First-principles data

PBEsol ΔSCF on r2SCAN+rVV10 geometries run on TiN(111) with a complete O monolayer at the would-be N positions and 1/3 ML of H bound to O, Hf atom (bonded to 4 Br, and to O of the surface) of intact adsorbed HfBr4, coverage 1.08 per nm² (remark: not checked against measurements; an idealized termination; less sure for a transition metal in a compound) finished: Hf 4f7/2 BE shift from Hf with 4 bonded Br neighbors in HfBr4 vapor (WF of the adsorbate-free surface added) = -3.46 eV
optB88-vdW//r2SCAN+rVV10 run on methylated amorphous SiO2 (a model of SiOCH), with 2.8 Si-CH3 and 1.4 OH per nm², carrying the product of O-H* + Ru(cymene)(chd) → O-Ru(cymene)(chd·H)*, reaction Ru(cymene)(chd·H)* + H2 → RuH(cymene)(chd·H)* + H* (with that H on an atom that held the fragment), 1.45 nm² cell (remark: not checked against measurements; a product has no bond to the surface, and might desorb; one patch of a glass that a learned potential made; other bonds change too; the slab may have a lower form) finished: E(adsorbed products) − E(separated reactants) = -0.50 eV
r2SCAN+rVV10 on rescaled rev-vdW-DF2 geometries run on Si-terminated hexagonal MoSi2(10-11) with one Mo atom 2.4 Å below the surface replaced by N, N relaxes off the site (remark: the same calculation in rev-vdW-DF2 missed its lab check on pure metals; metastable, as the impurity lies lower away from the site) finished: ΔE for host + NH3(g) → host with N in place of one Mo + 3/2 H2(g) + Mo(s) = 3.39 eV, seg. energy (ref. like site at depth 4.6 Å, negative favors this site) = -1.33 eV
rev-vdW-DF2 run on atomic I adsorbed on Rh(111) precovered with 6.0 I per nm², 1.01 nm² cell finished: nearest surface Rh distance from adsorbate I = 2.63 Å
r2SCAN run on polar orthorhombic (Pca21) Hf0.5Zr0.5O2 with Ge on 6.25% of the cation sites, (111) film at +1% biaxial strain, one quasi-random Hf15Zr15Ge2O64 cell, uniform polarization reversal through the tetragonal structure (remark: not checked against measurements; the tetragonal structure is distorted) finished: ferroelectric switching barrier = 29.7 meV per formula unit, energy offset of the reversed-polarization state from the starting state, without dopant migration = 13.0 meV per formula unit, switched charge density along c divided by two (P_s) = 38.8 μC cm⁻²
r2SCAN run on amorphous InGaZnO4, O atom (bonded to 1 In, 1 Ga and 1 Zn; to 1 In, 1 Ga and 2 Zn without the defect; 1.64 Å from the defect) at interstitial H (charge +1; as a hydroxyl; nearest metals Zn at 2.3 Å, Zn at 2.4 Å, Zn at 2.5 Å, In at 2.5 Å and In at 2.7 Å) (remark: such values missed their lab check; a learned potential made the glass) finished: ¹⁷O quadrupole coupling constant (C_Q) = 2.37 MHz, asymmetry η_Q of the quadrupole coupling tensor = 0.78
scalar-relativistic ωB97M-V run on single gas-phase pair of neutral Be and P atoms, lowest electronic state found, head-on collision, by centre-of-mass energy (remark: not checked against measurements) finished: minimum approach distance at an energy of 1000 eV = 0.2497 Å, minimum approach distance at an energy of 3000 eV = 0.1324 Å
PBE0-D3(BJ) on r2SCAN+rVV10 geometries run on HfO2 in non-crystalline form, one Kr atom, at one cell's bottleneck, centred 1.18 Å from the nearest atom of the undisturbed glass, closest contact Kr to O 2.43 Å (remark: not checked against measurements; a learned potential made the glass; bonds of the glass change; the gas only turns or shifts at the saddle; the barrier is only a lower bound for its path; a lower path may be missing) finished: permeation activation energy E_P (maximum along the most favorable pathway through the glass, measured from the free gas) = 7.18 eV, bottleneck energy of the easiest diffusion path through the glass, relative to the most stable site = 4.93 eV
ωB97M-V//ωB97X-D3(BJ) run on bimolecular gas-phase exchange Rh(CH2CHCH2)3 + Al(CH3)3 → Rh(CH2CHCH2)2(CH3) + Al(CH2CHCH2)(CH3)2 finished: Eckart κ(T) for the highest transition state at T = 100 °C = 1, Eckart κ(T) for the highest transition state at T = 200 °C = 1, Eckart κ(T) for the highest transition state at T = 300 °C = 1, Eckart κ(T) for the highest transition state at T = 400 °C = 1
PBEsol run on ZrO2 (polar orthorhombic Pca2₁) doped with Yb on 18.8% of the cation sublattice and charge-balanced by vacancies on 4.69% of O sites, stress-free, one quasi-random Zr26Yb6O61 cell (remark: not checked against measurements; the polar phase is strongly distorted) finished: a-axis lattice parameter = 5.218 Å, b = 5.112 Å, cell parameter c = 5.127 Å
harmonic transition-state theory on RPBE//rev-vdW-DF2 run on reaction Ir(MeCp)(chd)* → Ir(cyclo[CH2CHCHCHCHCH])(MeCp)* + H* on Ir(211), chd: 1,3-cyclohexadiene (remark: DFT didn't follow the whole path) finished: log₁₀ of the forward rate constant k_f (s⁻¹) at 200 °C = 2.1, log₁₀ of the forward rate constant k_f (s⁻¹) at 300 °C = 4.0, log₁₀ of the forward rate constant k_f (s⁻¹) at 400 °C = 5.2, log10 of the reaction probability per incident gas molecule at 300 °C = 0.0
r2SCAN molecular dynamics run on Si(100)-(2×1), with one Cl on each dimer atom, recoil ejection of Cl from the surface, kick along the outward normal to the Cl atom, which has 1 Cl-Si bond to the surface and is outermost, 1.18 nm² cell at 0 K (remark: this method missed its lab check on differences between elements' cohesive energies) finished: min. recoil energy required for ejection = 5.02 eV, ratio of the recoil energy threshold to the removal energy with atoms held fixed = 1.24
transition-state theory on rev-vdW-DF2//r2SCAN+rVV10 run on bare Ru(0001) surface, reaction Si(nPr)(OMe)3 → C6H15O3Si* + H* (by C-H scission; Si(nPr)(OMe)3 = trimethoxy(propyl)silane), 1.01 nm² cell, gas at 10 Pa (remark: this method missed its lab check on sticking probabilities; assumes that the H is carried off; with estimated vibrations) finished: log10 of the net turnover frequency in s⁻¹ at 150 °C, neglecting competing reactions = 4.3, log10 of the net turnover frequency in s⁻¹ at 250 °C, neglecting competing reactions = 4.1, log10 of the net turnover frequency in s⁻¹ at 350 °C, neglecting competing reactions = 3.0, log10 of the net turnover frequency in s⁻¹ at 450 °C, neglecting competing reactions = 2.0
PBE0-D3(BJ) run on gaseous AlCl2(NC4H8), NC4H8: pyrrolidino finished: R(Al-Cl), central atom-ligand = 2.084 Å, R(Al-N), central atom-ligand = 1.746 Å, intrinsic atomic orbital (IAO) charge of the central Al atom = 1.08 e, q_Bader(Al), central atom = 2.41 e
r2SCAN-D4//ωB97X-D3(BJ) run on gas-phase dissociation SeMe(SH) → Se(SH) + CH3 (remark: not checked against measurements) finished: dissociation energy at 0 K = 2.14 eV
ωB97M-V//ωB97X-D3(BJ) run on gas-phase dissociation SnH2(py) → SnH(py) + H, py: pyridine (remark: not checked against measurements) finished: dissociation energy at 0 K = 2.74 eV